| Crystal | System | Theory | Remark | non-dissociative adsorption energy (negative if bound) [eV] |
|---|---|---|---|---|
| methyl-terminated amorphous SiO2 with residual OH (2.8 Si-CH3 and 1.4 OH per nm²), a model of SiOCH | N,N-dimethylaniline adsorbed, A = 1.45 nm² per cell | rev-vdW-DF2//r2SCAN+rVV10 | not checked against measurements; one patch of a glass that a learned potential made; the slab may have a lower form | -0.84 |